PBEsol+DMFT predicts that MnO (space group F-43m) has a largest lasting magnetic moment of any d shell in the paramagnetic regime of 4.823 μ_B and a max. instantaneous d moment of 4.841 μ_B.

DFT-PBEsol predicts that Sc2S2Se (space group Immm) (remark: without LO-TO splitting) has an ω_max(Γ) of 327 cm⁻¹.